formula & symmetry & method & result \\
\hline
rhombohedral FrCmTe$_{2}$ & #166 & r2SCAN+rVV10 & centre of gravity of the occupied Te 5p states with respect to the top of the valence band -1.49 eV \\
CuInBr4 & P-42c & r2SCAN+rVV10 & centre of gravity of the occupied Br 4p states with respect to the top of the valence band -3.24 eV \\
monoclinic cesium rubidium neptunium sulfide CsRb$_{3}$Np$_{2}$S$_{6}$ & #12 & r2SCAN+rVV10 & centre of gravity of the occupied Np 5f states with respect to the top of the valence band -0.82 eV; number of electrons in occupied 3p states per S atom 4.8; centre of gravity of the occupied S 3p states with respect to the top of the valence band -1.77 eV \\
Rb2Cu2PuSe4 & C2/m & r2SCAN+rVV10 & centre of gravity of the occupied Pu 5f states with respect to the top of the valence band -1.45 eV; number of electrons in occupied 4p states per Se atom 4.8; centre of gravity of the occupied Se 4p states with respect to the top of the valence band -2.81 eV \\
orthorhombic rubidium sodium gallium arsenide Rb$_{2}$NaGaAs$_{2}$ & #72 & r2SCAN+rVV10 & centre of gravity of the occupied As 4s states with respect to the top of the valence band -9.53 eV; number of electrons in occupied 4p states per As atom 4.3; centre of gravity of the occupied As 4p states with respect to the top of the valence band -1.36 eV \\
orthorhombic copper chromium zirconium selenide CuCrZrSe$_{4}$ & #74 & DFT (r2SCAN) & centre of gravity of the occupied Se 4p states with respect to the top of the valence band -3.37 eV \\
Ba2HgThS5 & Cmc21 & r2SCAN+rVV10 & centre of gravity of the occupied Th 5f states with respect to the top of the valence band -1.39 eV; number of electrons in occupied 3p states per S atom 5.0; centre of gravity of the occupied S 3p states with respect to the top of the valence band -1.74 eV \\
rhombohedral cesium lanthanum sulfide CsLaS$_{2}$ & #166 & r2SCAN+rVV10 & centre of gravity of the occupied S 3p states with respect to the top of the valence band -0.88 eV \\
orthorhombic bismuth copper nickel selenide BiCuNiSe$_{3}$ & #19 & DFT (r2SCAN) & centre of gravity of the occupied Ni 3d states with respect to the top of the valence band -1.75 eV; number of electrons in occupied 4p states per Se atom 4.6; centre of gravity of the occupied Se 4p states with respect to the top of the valence band -3.50 eV \\
YAg3Sc2Te6 & C2/m & r2SCAN+rVV10 & centre of gravity of the occupied Te 5s states with respect to the top of the valence band -11.18 eV; number of electrons in occupied 5p states per Te atom 4.7; centre of gravity of the occupied Te 5p states with respect to the top of the valence band -2.75 eV \\
Rb3UTe4 & P2/c & r2SCAN+rVV10 & centre of gravity of the occupied Te 5s states with respect to the top of the valence band -9.53 eV; number of electrons in occupied 5p states per Te atom 4.7; centre of gravity of the occupied Te 5p states with respect to the top of the valence band -1.08 eV \\
rhombohedral As$_{2}$TeSe$_{2}$ & #166 & r2SCAN+rVV10 & centre of gravity of the occupied Te 5p states with respect to the top of the valence band -2.74 eV; number of electrons in occupied 4p states per Se atom 4.2; centre of gravity of the occupied Se 4p states with respect to the top of the valence band -3.04 eV \\